Calculations on YNbO4 (I41/amd) with DFT (LDA) yield an E_form of -3.45 eV per atom.

With DFT-r2SCAN, we obtain for monoclinic Hg1 Mg2 Se1 Te3 Zn1 (Pm) an E_form of -0.77 eV per atom.

Calculations on cubic Ba2 Ca1 H6 (Fm-3m) with vdW-DF3-opt2 yield an E_form of -0.45 eV per atom.

Calculations on trigonal Cd2 Hg1 Te6 Zn3 (P3m1) with DFT-PBEsol yield an E_form of -0.33 eV per atom.